{"formula": "amorphous In-Ga-Zn oxide (In:Ga:Zn = 1:4:1)", "case": "Ga atom (bonded to 4 O; to 5 O without the defect; 3.40 Å from the defect) at an O vacancy (charge 0; the missing O was bonded to 1 In and 2 Ga; nearest metals Ga at 1.3 Å, Ga at 1.6 Å, In at 2.2 Å, In at 3.4 Å and Ga at 3.4 Å)", "xc": "LAK on r²SCAN geometries", "remark": "such values missed their lab check; a learned potential made the glass", "nuclear quadrupole coupling constant C_Q of ⁷¹Ga [MHz]": 14.0}
{"formula": "dissociative attachment process e + SiCl₂(SH) → Cl + SiCl(SH)⁻ in the gas phase", "xc": "ωB97M-V//ωB97X-D3(BJ)", "remark": "not checked against measurements", "thermochemical threshold Eth(0 K) [eV]": 1.85}